First-principles data

We ran r2SCAN+rVV10 on SrSbS₂F (space group P1̄, #2) and found that its mean Bader basin volume (Sr) is 17.0 Å³, its mean Bader basin volume (Sb) is 24.1 Å³, its mean Bader basin volume (S) is 28.9 Å³ and its mean Bader basin volume (F) is 13.5 Å³.
When RhRb₃F₆ (space group C2/m, #12) is calculated with r²SCAN, the mean Bader basin volume (Rb) is 26.1 Å³, the mean Bader basin volume (Rh) is 11.9 Å³ and the mean Bader basin volume (F) is 16.0 Å³.
We ran r2SCAN+rVV10 on K₂P₃ (space group Fmmm, #69) and found that its mean Bader basin volume (K) is 22.2 Å³ and its mean Bader basin volume (P) is 31.8 Å³.
We ran r²SCAN on ZnRu₅V₄ (space group P4/mmm, #123) and found that its mean Bader basin volume (V) is 9.1 Å³, its mean Bader basin volume (Ru) is 17.2 Å³ and its mean Bader basin volume (Zn) is 11.3 Å³.
We ran r²SCAN on CaNi3P2 (space group C2/m) and found that its mean Bader basin volume (Ca) is 12.5 Å³, its mean Bader basin volume (Ni) is 11.7 Å³ and its mean Bader basin volume (P) is 17.3 Å³.
When AuAsF₆ (space group Ia3̄, #206) is calculated with r²SCAN, the mean Bader basin volume (Au) is 23.4 Å³, the mean Bader basin volume (As) is 5.1 Å³ and the mean Bader basin volume (F) is 13.1 Å³.
When Sn₃YSe₆ (space group P2₁/m, #11) is calculated with r2SCAN+rVV10, the mean Bader basin volume (Y) is 15.3 Å³, the mean Bader basin volume (Sn) is 20.7 Å³ and the mean Bader basin volume (Se) is 30.4 Å³.
When SnNaRbO₃ (space group C2/c, #15) is calculated with r²SCAN, the mean Bader basin volume (Rb) is 24.9 Å³, the mean Bader basin volume (Na) is 8.6 Å³, the mean Bader basin volume (Sn) is 12.1 Å³ and the mean Bader basin volume (O) is 17.4 Å³.
We ran r2SCAN+rVV10 on Hg3Tl6SeS2 (space group C2/m) and found that its mean Bader basin volume (Hg) is 33.4 Å³, its mean Bader basin volume (Tl) is 28.3 Å³, its mean Bader basin volume (Se) is 31.4 Å³ and its mean Bader basin volume (S) is 27.1 Å³.
When TiNaKF₆ (space group P312, #149) is calculated with r²SCAN, the mean Bader basin volume (K) is 20.7 Å³, the mean Bader basin volume (Na) is 8.2 Å³, the mean Bader basin volume (Ti) is 6.5 Å³ and the mean Bader basin volume (F) is 17.4 Å³.
We ran r2SCAN+U+rVV10 on CsSrCo2Br8 (space group P-1) and found that its mean Bader basin volume (Cs) is 39.4 Å³, its mean Bader basin volume (Sr) is 19.8 Å³, its mean Bader basin volume (Co) is 13.8 Å³ and its mean Bader basin volume (Br) is 39.6 Å³.
When Zn₈MgLa₃ (space group R3m, #160) is calculated with r²SCAN, the mean Bader basin volume (La) is 23.3 Å³, the mean Bader basin volume (Mg) is 8.5 Å³ and the mean Bader basin volume (Zn) is 20.3 Å³.
When Ir₄RhY₂B₄ (space group Fmmm, #69) is calculated with r²SCAN, the mean Bader basin volume (Y) is 14.3 Å³, the mean Bader basin volume (Rh) is 17.1 Å³, the mean Bader basin volume (Ir) is 18.2 Å³ and the mean Bader basin volume (B) is 8.0 Å³.
We ran r2SCAN+U on UCaNaBr₆ (space group P3̄1c, #163) and found that its mean Bader basin volume (Na) is 10.6 Å³, its mean Bader basin volume (Ca) is 13.8 Å³, its mean Bader basin volume (U) is 22.8 Å³ and its mean Bader basin volume (Br) is 43.0 Å³.
We ran r2SCAN+rVV10 on CH₅PO₃N₂ (space group P1̄, #2) and found that its mean Bader basin volume (C) is 7.0 Å³, its mean Bader basin volume (H) is 2.2 Å³, its mean Bader basin volume (P) is 3.4 Å³, its mean Bader basin volume (O) is 17.0 Å³ and its mean Bader basin volume (N) is 15.5 Å³.
We ran r²SCAN on PtSr₂BaO₆ (space group P2₁/c, #14) and found that its mean Bader basin volume (Ba) is 23.2 Å³, its mean Bader basin volume (Sr) is 17.2 Å³, its mean Bader basin volume (Pt) is 11.3 Å³ and its mean Bader basin volume (O) is 14.7 Å³.
When C₁₄H₁₄CoN₂O₄ (space group P1̄, #2) is calculated with r2SCAN+rVV10, the mean Bader basin volume (N) is 12.8 Å³, the mean Bader basin volume (H) is 6.4 Å³, the mean Bader basin volume (Co) is 9.6 Å³, the mean Bader basin volume (C) is 9.7 Å³ and the mean Bader basin volume (O) is 15.8 Å³.
When PdFr₄Si₂O₇ (space group P1̄, #2) is calculated with r²SCAN, the mean Bader basin volume (Fr) is 39.8 Å³, the mean Bader basin volume (Pd) is 21.5 Å³, the mean Bader basin volume (Si) is 2.9 Å³ and the mean Bader basin volume (O) is 17.3 Å³.
We ran r2SCAN+U+rVV10 on FeO₂F₂ (space group P1̄, #2) and found that its mean Bader basin volume (Fe) is 10.2 Å³, its mean Bader basin volume (O) is 14.5 Å³ and its mean Bader basin volume (F) is 14.1 Å³.
When AlMg₈ (space group I4/mmm, #139) is calculated with r²SCAN, the mean Bader basin volume (Mg) is 17.4 Å³ and the mean Bader basin volume (Al) is 57.2 Å³.
When Ca3Y2Mg4 (space group P-3m1) is calculated with r²SCAN, the mean Bader basin volume (Ca) is 18.0 Å³, the mean Bader basin volume (Y) is 32.5 Å³ and the mean Bader basin volume (Mg) is 39.3 Å³.
When AmP₃O₉ (space group C222₁, #20) is calculated with r²SCAN, the mean Bader basin volume (Am) is 17.4 Å³, the mean Bader basin volume (P) is 2.9 Å³ and the mean Bader basin volume (O) is 16.2 Å³.
When Rh₃PdTe₆ (space group R3, #146) is calculated with r²SCAN, the mean Bader basin volume (Pd) is 18.5 Å³, the mean Bader basin volume (Rh) is 18.2 Å³ and the mean Bader basin volume (Te) is 27.3 Å³.
We ran r2SCAN+rVV10 on Sn₄BiS₇ (space group Cm, #8) and found that its mean Bader basin volume (Bi) is 22.6 Å³, its mean Bader basin volume (Sn) is 19.9 Å³ and its mean Bader basin volume (S) is 27.0 Å³.